{"formula": "SrCrF4", "sg": "I4/mcm", "xc": "r2SCAN+U", "electron band mass [m_0]": 2.00}
{"formula": "SrSc(PO4)2", "sg": "C2/m", "xc": "r2SCAN meta-GGA", "electron band mass [m_0]": 1.60}
{"formula": "BaGaPaO5", "sg": "C2/c", "xc": "r2SCAN meta-GGA", "electron band mass [m_0]": 36.00}
{"formula": "Ba3LaTa3O12", "sg": "R3m", "xc": "r2SCAN meta-GGA", "electron band mass [m_0]": 2.20}
{"formula": "SrAuScTe3", "sg": "Cmcm", "xc": "r2SCAN+rVV10", "electron band mass [m_0]": 0.85}
{"formula": "In2SnSe3", "sg": "P21/m", "xc": "r2SCAN+rVV10", "electron band mass [m_0]": 0.46}
{"formula": "Sb2SeSI2", "sg": "Pm", "xc": "r2SCAN+rVV10", "electron band mass [m_0]": 0.34}
{"formula": "C6H10N2O4", "sg": "Ibam", "xc": "r2SCAN+rVV10", "electron band mass [m_0]": 5.50}